{"compound": "ZnSe (11-20) surface", "space_group": "R3m", "system": "4.0 Å film", "method": "DFT-HSE06", "ionization energy [eV]": 6.5, "experimental value": "ZnSe (F-43m): ionisation energy = 6.7 eV (approximate value)"}
{"compound": "Sr2MgS3 (10-10) surface", "space_group": "P-3m1", "system": "10.5 Å film", "method": "DFT (LDA)", "ionization energy [eV]": 4.3}
{"compound": "YLuO3 (11-20) surface", "space_group": "R3c", "system": "11.4 Å film", "method": "MS-PBEl", "ionization energy [eV]": 5.5}
{"compound": "MgCN2 (11-20) surface", "space_group": "P63/mmc", "system": "4.9 Å film", "method": "DFT-HSE06", "ionization energy [eV]": 5.7}
{"compound": "MgCd2SSe2 (100) surface", "space_group": "Cmc21", "system": "12.6 Å film", "method": "HSE03", "ionization energy [eV]": 6.7}
{"compound": "Cs2PbSn2Te4 (010) surface", "space_group": "C2/m", "system": "6.6 Å film", "method": "DFT-PBEsol", "ionization energy [eV]": 4.1}
{"compound": "ordered ZnS0.25Te0.75 (100) surface", "space_group": "I-42m", "system": "8.8 Å film", "method": "DFT-r2SCAN", "ionization energy [eV]": 4.8}
{"compound": "EuCl2", "space_group": "Pnma", "system": "(010) surface, 6.6 Å film", "method": "DFT-r2SCAN", "ionization energy [eV]": 4.0}
{"compound": "KBH4 (100) surface", "space_group": "P42/nmc", "system": "11.6 Å film", "method": "LAK", "ionization energy [eV]": 6.8}
{"compound": "Ag3AsS4", "space_group": "I-42m", "system": "(100) surface, 5.6 Å film", "method": "optPBE-vdW", "ionization energy [eV]": 6.1}
{"compound": "Ga6P5Sb (010) surface", "space_group": "Cm", "system": "5.9 Å film", "method": "mBEEF", "ionization energy [eV]": 5.1}
{"compound": "Y2PdGe (010) surface", "space_group": "Amm2", "system": "3.9 Å film", "method": "DFT-PBEsol", "ionization energy [eV]": 2.3}